CuAl4 in #166, (10-11) surface, slab thickness = 4.9 Å / SevenNet-0 (machine-learned potential) / surface energy: 0.81 J/m2
CaZnAl in #44, (1 0 0) surface, slab thickness = 4.5 Å / r2SCAN meta-GGA / surface energy: 1.02 J/m2
Ti3Mo3Al2 in #155 / DFT (PBEsol) / bulk modulus: 171 GPa
TiTe2 in #186 / rev-vdW-DF2 / density of states within about 0.4 eV of the Fermi level: 0.532 states/eV per atom
Zr3Ti4As4 in #71, germanium at the arsenic position (8-fold site), dopant: Ge, 12.5% / HSE06 hybrid DFT / density of states within about 0.4 eV of the Fermi level: 0.453 states/eV per atom
LaPdSi in P63/mmc, (11-20) surface, 8.4 Å film / DFT-LDA / work function: 3.99 eV
ordered Cd0.75Zn0.25S0.75Te0.25 in #8, (0 1 0) surface, slab thickness = 4.1 Å / HISS / electron affinity: 3.13 eV
SrFeCoSi2 in #119, (1 0 0) surface, slab thickness = 5.9 Å / PBEsol+SOC / calculated band gap: 0.00 eV
ordered In0.5Al0.5As0.5Sb0.5 in #59, (1 0 0) surface, slab thickness = 22.5 Å / DFT (PBEsol) / work function: 4.20 eV
Pb4SSe2Te in P2/m, I substituting for Te, 1 in 4 / AM05 (remark: doubtful: it includes the strain energy of another functional's geometry) / substitution energy: 0.24 eV
Ta2MnCo in #123, neutral manganese vacancy, 32-atom supercell, elemental reference states / DFT (PBEsol) / formation energy: 1.85 eV
RbLiCrO4 in #173, platinum at the lithium position, sublattice concentration 1/6 / DFT-LDA / net spin moment of the cell: 1 μB / largest spin moment on one atom: 0.837 μB
RbHg2InTe4 in #23 / r2SCAN meta-GGA / mean electron effective mass: 0.27 m_e
orthorhombic LaTiO3, strontium at the lanthanum position, sublattice concentration 1/8 / r²SCAN+SOC / density of states within about 0.4 eV of the Fermi level: 0.444 states/eV per atom
Au4Ag in #12, (1 1 0) surface, slab thickness = 10.3 Å / DFT (PBEsol) / work function: 4.92 eV
PtNi2Al3 in #123, gallium at the aluminum position (14-fold site), sublattice concentration 1/12 / r²SCAN+SOC / substitution energy: 0.64 eV
Na2AcBiSe4 in #10, neutral selenium vacancy (next to 1 Ac, 2 Bi and 3 Na), periodic cell with 32 atoms / HSE06 hybrid DFT / calculated gap between filled and empty levels: 0.977 eV
Ba9In4 in I4/m, (101) surface, 10.8 Å film / r2SCAN meta-GGA / work function: 2.21 eV
KGeH3 in #11, tin at the germanium position, sublattice concentration 1/6 / r2SCAN meta-GGA / substitution energy: 0.36 eV
Hf3RhS6 in #148, (11-20) surface, slab thickness = 9.1 Å / HSE06 hybrid DFT (remark: doubtful: it includes the strain energy of another functional's geometry) / surface energy: 0.56 J/m2
Mg2Sc3Cu in #123, (1 1 0) surface, slab thickness = 4.6 Å / HSE06 hybrid DFT (remark: doubtful: it includes the strain energy of another functional's geometry) / surface energy: 1.13 J/m2
TiRh2Sn in I4/mmm / r2SCAN meta-GGA / volume: 15.5 Å³/atom
Ag2Cu3 in #139 / EAM (force field) (remark: without LO-TO splitting) / highest zone-center phonon frequency: 223 cm-1
CaPt4Al6 in P-6m2, Ge substituting for Al (5-fold site), 1 in 18 / DFT (PBEsol) / substitution energy: 0.78 eV